Calculations on Cl8H2KNb (P-1) with r2SCAN+rVV10 yield an exfoliation energy of 10.7 meV/Å², an exfoliation energy of 39 meV/atom, a layer ionisation energy of 8.23 eV and a layer electron affinity of 5.52 eV.
Calculations on LuH2Br (R-3m) with r2SCAN+rVV10 yield an exfoliation energy of 16.0 meV/Å², an exfoliation energy of 23 meV/atom, a layer ionisation energy of 4.92 eV and a layer electron affinity of 3.03 eV.
Calculations on CuGeSe3 (C2/m) with r2SCAN+rVV10 yield an exfoliation energy of 21.6 meV/Å², an exfoliation energy of 50 meV/atom, a layer states at Fermi level of 0.32 per eV per atom, a layer work function of 5.34 eV and a layer net moment of 0.37 μB per formula unit.
Calculations on ClInO3Te (P21/c) with r2SCAN+rVV10 yield an exfoliation energy of 23.9 meV/Å², an exfoliation energy of 49 meV/atom and a layer ionisation energy of 7.21 eV.